{"compound": "PtAl2", "space_group": "Fm-3m", "system": "Ir on Pt's site", "method": "r2SCAN", "Bader charge of Ir [e]": -4.53, "magnetic moment of Ir [μB]": 0, "relaxation volume [Å³]": -1.1, "shortest Ir-Al distance [Å]": 2.52}
{"compound": "tungsten mononitride (WN)", "space_group": "Pm-3m, #221", "system": "Ir_N", "method": "r2SCAN", "Bader charge of Ir [e]": -0.62, "magnetic moment of Ir [μB]": 0, "relaxation volume [Å³]": 9.9, "shortest Ir-N distance [Å]": 2.36, "shortest Ir-W distance [Å]": 2.50}
{"compound": "OsAl", "space_group": "Pm-3m, #221", "system": "vacancy-mediated migration of Ir, substituting for Al, as a complex with a vacant Al site", "method": "r2SCAN", "Bader charge of Ir (at the transition state) [e]": -0.35, "magnetic moment of Ir (at the transition state) [μB]": 0.65, "relaxation volume (at the transition state) [Å³]": 4.1, "shortest Ir-Os distance (at the transition state) [Å]": 2.54, "shortest Ir-Al distance (at the transition state) [Å]": 2.94}
{"compound": "0.25 ML O(fcc)/Ir(111)-(2×2)", "system": "surface Ir atom (bonded to 9 Ir, and to C of the adsorbate; 1.1 Å below the adsorbate-free surface's top heavy atom) beside intact adsorbed CoCp(CO)2, coverage 0.98 × 10¹⁴ cm⁻²", "method": "r²SCAN on r²SCAN+rVV10 geometries", "remark": "at best metastable, as a reacted form is lower; a bond of the surface opens", "Bader charge of Ir (ground state) [e]": 0.05}